Simulation summary

TiS₂, 2D form by PBE -> conduction band minimum below the vacuum level 5.76 eV
Hf₃S₅Se, 2D form by rev-vdW-DF2 -> conduction band minimum below the vacuum level 5.29 eV
PbSb₂Te₄, 2D form by r2SCAN -> conduction band minimum below the vacuum level 4.14 eV
ordered PbS₀.₅Se₀.₅, 2D form by LDA (remark: doubtful) -> conduction band minimum below the vacuum level 3.23 eV
ordered W₀.₅Mo₀.₅S₂, 2D form, constrained to the WMoSe₄ lattice by PBE -> conduction band minimum below the vacuum level 4.77 eV
Sn₂SbPCl₂, 2D form, constrained to the Sn₂AsPCl₂ lattice by r2SCAN (remark: doubtful) -> conduction band minimum below the vacuum level 3.85 eV
SnTe, 2D form, +0.75% in-plane uniaxial strain perpendicular to the shortest lattice vector by RPBE (remark: doubtful: the k-points may have missed a band edge, or a crossing of bands) -> conduction band minimum below the vacuum level 3.17 eV
SnGeSSe, 2D form by HSE06@PBE (remark: doubtful: the k-points may have missed a band edge, or a crossing of bands) -> conduction band minimum below the vacuum level 3.47 eV
Sn3SSe5, sheet, +2% biaxial strain in its plane by r2SCAN (remark: doubtful) -> conduction band minimum below the vacuum level 5.29 eV
GeSb₂Se₂Te₂, 2D form, +2.4% equibiaxial in-plane strain by HSEsol (remark: doubtful) -> conduction band minimum below the vacuum level 4.24 eV
Bi₂BrICl₄, 2D form, +0.5% equibiaxial in-plane strain by RPBE (remark: doubtful) -> conduction band minimum below the vacuum level 4.30 eV
HfZrTiSe6, sheet, -0.75% biaxial strain in its plane by LAK -> conduction band minimum below the vacuum level 5.17 eV
MnTiCl6, sheet, +2.4% biaxial strain in its plane by PBE -> conduction band minimum below the vacuum level 5.58 eV
BAs, 2D form by LDA -> conduction band minimum below the vacuum level 4.38 eV
MnBi₂Te₄, 2D form, -0.8% equibiaxial in-plane strain by PBEsol -> conduction band minimum below the vacuum level 4.15 eV
Bi₃ScSe₃Te₃, 2D form by HSE06 (remark: doubtful) -> conduction band minimum below the vacuum level 4.93 eV
Sn2S3Se, sheet by PBE (remark: doubtful: the cells may differ in a second way, such as a distortion that only some of them made, so their differences needn't come from the stated change) -> conduction band minimum below the vacuum level 5.39 eV
GeBiSbTe₄, 2D form by PBEsol -> conduction band minimum below the vacuum level 4.31 eV
ordered InSe₀.₅S₀.₅, 2D form by PBE+D3 (remark: doubtful) -> conduction band minimum below the vacuum level 4.65 eV
ordered Sb₂Se₂.₅S₀.₅, 2D form, -0.8% in-plane uniaxial strain perpendicular to the shortest lattice vector by r2SCAN -> conduction band minimum below the vacuum level 4.59 eV
MnBi₂S₄, 2D form by revTPSS -> conduction band minimum below the vacuum level 4.61 eV
GeSb₂Te₄, 2D form, uniaxial strain of +4% parallel to the shortest primitive vector, no Poisson relaxation by rSCAN (remark: doubtful) -> conduction band minimum below the vacuum level 4.64 eV
In₃GaSe₃S, 2D form, -2.4% equibiaxial in-plane strain by r2SCAN (remark: doubtful) -> conduction band minimum below the vacuum level 3.72 eV
PtZrTiS₆, 2D form, constrained to the HfZrTiS₆ lattice by PBE -> conduction band minimum below the vacuum level 5.33 eV